Computed values

We ran r2SCAN on Sc3ZrSi8 (space group Pmm2) and found that its bulk modulus is 101 GPa.
When NbCoSr$_4$O$_8$ (space group No. 65) is calculated with r²SCAN+U, the bulk modulus is 140 GPa.
When RhMnCaP$_2$ (space group No. 119) is calculated with r2SCAN, the bulk modulus is 107 GPa.
When Al$_2$MgTe$_2$Se$_2$ (space group No. 1) is calculated with r²SCAN+rVV10, the bulk modulus is 35 GPa.
When C$_{12}$H$_{12}$CdO$_6$ (space group No. 20) is calculated with r²SCAN+rVV10, the bulk modulus is 18 GPa.
We ran r2SCAN on V$_2$LuK$_2$RbO$_8$ (space group No. 164) and found that its bulk modulus is 54 GPa.
When CoSc$_2$B$_6$ (space group No. 55) is calculated with r2SCAN, the bulk modulus is 206 GPa.
We ran r2SCAN on Ga$_9$Co$_2$Ba (space group No. 191) and found that its bulk modulus is 86 GPa.